First-principles data

Compound & Symmetry & Case & Theory & Remark & Surface energy σ [J/m^2] \\
\hline
(010)-oriented monoclinic YBiO4 surface & C2/c & 11.0 Å thick layer & vdW-DF-C09 & doubtful: it includes the strain energy of another functional's geometry & 1.70 \\
CaRuO3 & R-3c & (11-20) surface, 11.0 Å film & DFT-r2SCAN & doubtful & 1.35 \\
CrRh4 & I4/m & (110) surface, 8.4 Å film & DFT-PBEsol & - & 3.07 \\
Pt5Au & P4/mmm & (110) surface, 9.9 Å film & HISS & doubtful: it includes the strain energy of another functional's geometry & 1.94 \\
(001)-oriented orthorhombic Ta6Mo5Co surface & Immm & 20.2 Å thick layer & DFT-HSE06 & doubtful: it includes the strain energy of another functional's geometry & 3.18 \\
(110)-oriented cubic TiNbVIr surface & F-43m & 8.7 Å thick layer & DFT (LDA) & doubtful: it includes the strain energy of another functional's geometry & 3.04 \\
(100)-oriented orthorhombic ZnVO3 surface & Pnma & 10.2 Å thick layer & DFT-HSE06 & doubtful: it includes the strain energy of another functional's geometry & 0.90 \\
L12 Ni3Ge & Pm-3m & (111) surface, 8.1 Å film & SevenNet-l3i5 (machine-learned potential) & - & 1.49 \\